DFT results

- InAg<sub>2</sub> (Fd-3m, no. 227): HISS calculated band gap 0.00 eV
- AlCd<sub>2</sub> (Cmmm, no. 65): HISS calculated band gap 0.00 eV
- Sn<sub>2</sub>AuAg<sub>3</sub> (P-3m1, no. 164), on the lattice of Pd3AuSn2: DFT-HSE06 calculated band gap 0.00 eV
- NaF<sub>3</sub> (R-3m, no. 166): DD-r2SCANH calculated band gap 6.73 eV
- PbNa<sub>2</sub>GeSe<sub>4</sub> (Cm, no. 8), +2.25% biaxial strain in the (010) plane: LC-ωPBE calculated band gap 6.68 eV
- Ga2SbS4 (I4/m), +2.4% biaxial strain in the (001) plane, other dimensions held: DFT-r2SCAN (remark: doubtful: a missing or small moment may come from starting with too little spin, or none) calculated band gap 0.00 eV
- InAl<sub>3</sub>P<sub>2</sub>Bi<sub>2</sub> (Cmm2, no. 35): DFT-HSE06 calculated band gap 0.47 eV
- Zn<sub>4</sub>PbSe<sub>3</sub>Te<sub>2</sub> (R3m, no. 160), on the lattice of CdZn4Se3Te2: DFT-HSE06 calculated band gap 1.32 eV
- ZnHg<sub>2</sub>MgCd<sub>2</sub>S<sub>6</sub> (Cm, no. 8), -1% biaxial strain in the (001) plane: DFT-PBEsol calculated band gap 0.80 eV
- Al<sub>5</sub>P<sub>3</sub>As<sub>2</sub> (R3m, no. 160), -2.4% biaxial strain in the (0001) plane: r2SCAN-L calculated band gap 1.38 eV
- Mg2Pb3S3Se2 (R-3m), -2% biaxial strain in the (10-10) plane: DFT-r2SCAN calculated band gap 0.79 eV
- CuKF<sub>2</sub> (I-42d, no. 122): PBEsol+D3(BJ) (remark: doubtful: it relaxed to a cell whose proportions differ from the given one's by over 8%) calculated band gap 0.03 eV